Computed values

formula	symmetry	system	method	remark	result
trigonal AuInSe₂	P3m1	-	MACE-MPA-0 (machine-learned potential)	-	lowest ω_opt(Γ) (< 0 if imaginary) 23.73 cm^-1
CuPt-ordered InGaAs₂	-	+2% biaxial strain in the (0001) plane, other dimensions held	GGA-PBEsol	-	lowest ω_opt(Γ) (< 0 if imaginary) 49.20 cm^-1
rhombohedral CaMgS₂	R-3m	-	GGA-PBE	doubtful	lowest ω_opt(Γ) (< 0 if imaginary) 174.3 cm^-1
rhombohedral SrAl₂HfO₆	R32	-	SevenNet-0 (machine-learned potential)	-	lowest ω_opt(Γ) (< 0 if imaginary) -234.0 cm^-1
θ-TaN	P-6m2	+2.4% uniaxial strain along [1-100]	MACE-MPA-0 (machine-learned potential)	-	lowest ω_opt(Γ) (< 0 if imaginary) 410.9 cm^-1
cubic Na₃As	Fm-3m	-	PET-OMat-S (machine-learned potential)	-	lowest ω_opt(Γ) (< 0 if imaginary) 78.72 cm^-1
orthorhombic Ga₄As₃P	Pmm2	-	CHGNet 0.3.0 (machine-learned potential)	-	lowest ω_opt(Γ) (< 0 if imaginary) 38.60 cm^-1
rhombohedral Y₆ScAlN₈	R-3m	-	PET-OMAD-S (machine-learned potential)	-	lowest ω_opt(Γ) (< 0 if imaginary) 58.29 cm^-1
alpha-GeTe	R3m	at 4.5 GPa	LDA	-	lowest ω_opt(Γ) (< 0 if imaginary) 76.93 cm^-1
VMoSi4	C2/m	-	SevenNet-0 (machine-learned potential)	-	lowest ω_opt(Γ) (< 0 if imaginary) 101.9 cm^-1
cubic SnSi₃Ge₄	P-43m	-1% biaxial strain in the (001) plane	GGA-PBEsol	-	lowest ω_opt(Γ) (< 0 if imaginary) 64.99 cm^-1
orthorhombic InAlPSb	Pmm2	-3% uniaxial strain along [001], other dimensions held	GGA-PBEsol	-	lowest ω_opt(Γ) (< 0 if imaginary) 58.78 cm^-1
rhombohedral PbSn	R-3m	-	GGA-PBE	-	lowest ω_opt(Γ) (< 0 if imaginary) 31.36 cm^-1
hexagonal Ge₃Si₃N₈	P-6	+2.4% biaxial strain in the (0001) plane	GGA-PBEsol	-	lowest ω_opt(Γ) (< 0 if imaginary) 137.3 cm^-1; average high-frequency dielectric constant 4.840
hexagonal RbPb₂PBr₂	P-6m2	+2% biaxial strain in the (0001) plane, other dimensions held	RPBE	-	lowest ω_opt(Γ) (< 0 if imaginary) 21.29 cm^-1
orthorhombic Ti₂NbVSi₄	Pmmm	-	GGA-PBE	-	lowest ω_opt(Γ) (< 0 if imaginary) 53.34 cm^-1